DFT results

With r²SCAN, we obtain for a W-for-Cu substitution in L10 AuCu (1 out of 16) a lattice parameter a of 2.910 Å, a lattice parameter c of 3.470 Å, a doped-site bond distance d_avg, averaged over the 12 nearest neighbours of 2.771 Å and a ΔV/V (per-atom volumes) of 1.174 %.